* Mg3ZnGa4 (Immm), (100) surface, 7.5 Å film: vdW-DF3-opt1 (remark: doubtful) electronic DOS in a window of about ±0.2 eV centered on the Fermi energy 0.367 states/eV per atom
* monoclinic Ga4N3As (Pm), neutral vacancy on the gallium sublattice (site 2 of 4), 32-atom supercell, elemental reference states: vdW-DF3-opt1 (remark: doubtful: it includes the strain energy of another functional's geometry) energy of formation 2.50 eV
* orthorhombic YScGe2 (yttrium scandium germanide) (Pmc21), (010)-oriented surface, 11.1 Å slab: r2SCAN electronic DOS in a window of about ±0.2 eV centered on the Fermi energy 0.647 states/eV per atom
* Fe2Co2Pd intermetallic, (101) slab, ≈11-Å-thick layer, indices in the ordered crystal's lattice basis: N12 magnetization M 1.78 Bohr magnetons per atom